Calculated properties

When Ba3ZrTi2O9 in P4mm (at 10 GPa) is calculated with vdW-DF2, the mean electron effective mass is 0.65 electron masses.
We ran mBJ on Cd5S3Se2 in R3m (at 8 GPa) and found that its mean electron effective mass is 0.22 electron masses.
When In3Al2P2As3 in R3m is calculated with DFT (LDA), the mean electron effective mass is 0.06 electron masses.
When KNaO3Ti in C2/c (uniaxial strain ε = -3% along [010]) is calculated with DFT-PBE, the mean electron effective mass is 3.12 electron masses.
We ran AM05 on CdS2Zn in P-4m2 and found that its mean electron effective mass is 0.15 electron masses.
We ran DFT (LDA) on WMoTe4 in P-6m2 (+2% biaxial strain in the (0001) plane) and found that its mean electron effective mass is 0.78 electron masses.
When BaHf2O6Sr in P4/mmm ((110) plane strained biaxially by +0.8%) is calculated with DFT-PBE, the mean electron effective mass is 0.46 electron masses.
When CsRbPb2Cl6 in P4/mmm is calculated with PBE+D3(BJ), the mean electron effective mass is 0.26 electron masses.
When AlInGa2O6 in P-3m1 (+0.5% biaxial strain in the (0001) plane) is calculated with PBEsol+D3, the mean electron effective mass is 0.23 electron masses.
We ran DFT-PBE on Al3As2P in Imm2 (remark: doubtful) and found that its mean electron effective mass is 0.33 electron masses.
In the lab, unstrained O3W (P21/c) shows an electron mass of 0.9 m_e (298 K, approximate value). When O3W in Cmcm (uniaxial ε_[001] = +3.6%, ε_⊥ = 0) is calculated with DFT-r2SCAN, the mean electron effective mass is 0.35 electron masses.
We ran r2SCAN+D3(BJ) on B2NP in Amm2 (at 2 GPa) and found that its mean electron effective mass is 0.42 electron masses.
We ran DFT-PBEsol on beta-Ge3N4 in P63/m (+3% biaxial strain in the (0001) plane) and found that its mean electron effective mass is 0.21 electron masses.
When GeHf2O6 in C222 is calculated with DFT-PBEsol, the mean electron effective mass is 0.63 electron masses.
We ran DFT-PBEsol on Ba2O6SnZr in P4/mmm and found that its mean electron effective mass is 0.31 electron masses.
We ran optB88-vdW on Ba3PbS4 in Pm-3m and found that its mean electron effective mass is 0.23 electron masses.